{"compound": "LiNbO3-type ZnTiO3", "space_group": "R3c", "system": "Al on Ti's site", "method": "the study of a defect (r2SCAN, against HSE06's band edges, with one trapped carrier's self-interaction removed)", "mid-gap defect formation energy in the most favourable chemical-potential limit [eV]": 0.38}
{"compound": "alpha-GaGeTe", "system": "gap: HSE06, wavelength: 589, thickness: 500", "method": "r²SCAN", "calculated EP at the smallest direct gap [eV]": 0.80}